First-principles data

1. BaSrF4 in Fd-3m: SevenNet-0+D3(BJ) (machine-learned potential) transverse speed of sound in a polycrystal 2.297 km/s, elastic Debye temperature 289.6 K